1. cubic InAs (F-43m, No. 216), uniaxial [111] strain of +0.75%: DFT (PBEsol) calculated band gap 0.00 eV [experiment: unstrained InAs (sphalerite, F-43m): band gap 0.36 eV (at Γ)]
2. AlGa2As2Sb (Cm, No. 8), +0.75% [001]/[010] shear strain: PET-MAD-S 1.6 (machine-learned potential) strain energy E_s 0.126 meV/atom, shearing stress (τ) 0.236 GPa